non-crystalline InGaZnO4, Ga atom (bonded to 4 O; 3.09 Å from the defect) at an O vacancy (charge +2; the missing O was bonded to 3 In and 1 Zn; nearest metals In at 2.2 Å, Zn at 2.3 Å, In at 2.4 Å, In at 2.6 Å and Ga at 3.1 Å) by DFT (r2SCAN) (remark: not checked against measurements; a learned potential made the glass; without the cell's charged background, about 0.2 eV higher per unit of positive charge; with the core hole its sign may differ) → initial-state Ga 1s binding-energy shift (relative to its element's mean in the defect-free film) 0.17 eV, initial-state Ga 1s binding-energy shift (relative to the same atom without the defect) 0.36 eV